Within r2SCAN+D3(BJ)-ATM, As substituting for N (site 2 of 2) in CaSiN2 [Pna21] (1 in 16) (remark: doubtful: it includes the strain energy of another functional's geometry) is found to have a substitution energy of 3.3 eV.
Within MS0, a Te_{Sb} center in SnGa4Sb2Se [#121] (1 out of 8) (remark: doubtful: it includes the strain energy of another functional's geometry) is found to have a substitution energy of 0.1 eV.
Within HSE, a Co_{Cu} center in InCuPtMg [#216] (1 out of 8) is found to have a substitution energy of -0.2 eV.
Within r2SCAN+SOC, a S_{P} center (site 1 of 2) in Sc4P3Te [#194] (1 out of 18) (remark: doubtful: it includes the strain energy of another functional's geometry) is found to have a substitution energy of -1.1 eV.
Se substituting for As (next to 4 In) in In3Ga2As2Sb3 [C2] (1 in 6) was studied in vdW-DF-cx (remark: doubtful: it includes the strain energy of another functional's geometry), where its substitution energy equals -0.1 eV.
Within HSE06+D3(BJ), a Cd_{Ag} center in AgNCO [#11] (1 out of 8) (remark: doubtful: it includes the strain energy of another functional's geometry) is found to have a substitution energy of 0.8 eV.
Within PBEsol+D3(BJ), Cd substituting for In (site 3 of 5) in In5AlN5As [P1] (1 in 10) (remark: doubtful: it includes the strain energy of another functional's geometry) is found to have a substitution energy of 0.8 eV.
Within rev-vdW-DF2, a Ge_{Ga} center (site 2 of 2) in Al3Ga4As7 [#1] (1 out of 8) (remark: doubtful: it includes the strain energy of another functional's geometry) is found to have a substitution energy of 1.3 eV.